Task: estimate the PET-MAD-S 1.6 (machine-learned potential) result for BiPb2SbTe5 [P1].
Answer: formation energy from the elements -0.3 eV atom⁻¹

Task: estimate the revTPSS result for Co9TiTa2 [R3m] (remark: doubtful: it includes the strain energy of another functional's geometry).
Answer: formation energy from the elements -0.2 eV atom⁻¹

Task: estimate the r²SCAN result for Ru2HgP [Cmcm].
Answer: formation energy from the elements -0.2 eV atom⁻¹

Task: estimate the r²SCAN result for CrLaS3 [R-3].
Answer: formation energy from the elements -1.7 eV atom⁻¹

Q: What does SOGGA11 give for ordered In0.75Ga0.25As0.75Sb0.25 [Amm2]?
A: The formation energy from the elements is -0.1 eV atom⁻¹.

Task: estimate the LDA result for Fe6TiGe4Si2 [P6/mmm] (remark: doubtful: it includes the strain energy of another functional's geometry).
Answer: formation energy from the elements -0.4 eV atom⁻¹

Task: estimate the HSE result for CaMgSn2P4 [I-4].
Answer: formation energy from the elements -0.4 eV atom⁻¹

Task: estimate the MACE-MPA-0 (machine-learned potential) result for AgAuO2 [Cmcm].
Answer: formation energy from the elements -0.1 eV atom⁻¹

Task: estimate the LAK result for HfPt2S6 [P-31m] (remark: doubtful: it includes the strain energy of another functional's geometry).
Answer: formation energy from the elements -0.9 eV atom⁻¹

Q: What does WC give for CrZr5 [Cmmm] (remark: doubtful: it includes the strain energy of another functional's geometry)?
A: The formation energy from the elements is 0.2 eV atom⁻¹.

Q: What does r2SCAN+D3(BJ)-ATM give for ordered Ga0.2In0.6Al0.2N [R3m]?
A: The formation energy from the elements is -0.4 eV atom⁻¹.

Q: What does GGA-PBEsol give for ordered Hf0.5Ti0.5F3 [Fm-3m]?
A: The formation energy from the elements is -3.4 eV atom⁻¹.